First-principles data

compound & symmetry & method & remark & highest zone-center phonon frequency [cm⁻¹] \\
\hline
Pb$_2$AlTaO$_6$ & Fm$\bar{3}$m & PBEsol & without LO-TO splitting & 826 \\
HgSn$_2$ZnTe$_4$ & C2/m & r2SCAN & without LO-TO splitting & 132 \\